Calculated properties

Cr₂(CN₂)₃ in R3̄c by r2SCAN -> phonon cutoff frequency 2197 cm-1, first moment of the normalized phonon density of states 630 cm-1, Debye temperature from the mean phonon frequency 1209 K, largest phonon band gap 681 cm-1, vibrational zero-point energy 117.2 meV/atom, c_V(298 K) 0.749 J g⁻¹ K⁻¹
MoNiP8 in P-31c by r2SCAN (remark: may be too low, without LO-TO splitting) -> phonon cutoff frequency 453 cm-1
AgMnCr₄S₈ in F4̄3m by r2SCAN -> phonon cutoff frequency 385 cm-1, first moment of the normalized phonon density of states 230 cm-1, Debye temperature from the mean phonon frequency 440 K, largest phonon band gap 8 cm-1, vibrational zero-point energy 42.7 meV/atom, c_V(298 K) 0.497 J g⁻¹ K⁻¹
Ta₂Te₃ in C2/m by r²SCAN+rVV10 -> phonon cutoff frequency 220 cm-1, first moment of the normalized phonon density of states 126 cm-1, Debye temperature from the mean phonon frequency 243 K, largest phonon band gap 0 cm-1, vibrational zero-point energy 23.5 meV/atom, c_V(298 K) 0.162 J g⁻¹ K⁻¹